Computed values

tetragonal Ti4TaNb3Te4 (I4mm, no. 107) by rev-vdW-DF2 -> theoretical band-gap energy 0.00 eV
tetragonal Ti2In3 (110) surface (P4/m, no. 83), t_film = 9.5 Å by hybrid DFT (HSE06) -> theoretical band-gap energy 0.00 eV
tetragonal Zr4CoGa (101) surface (P4/mcc, no. 124), t_film = 6.2 Å by hybrid DFT (HSE06) -> theoretical band-gap energy 0.00 eV
tetragonal In3BiTe4 (100) surface (I4/mmm, no. 139), t_film = 9.4 Å by DFT (r2SCAN) -> theoretical band-gap energy 0.00 eV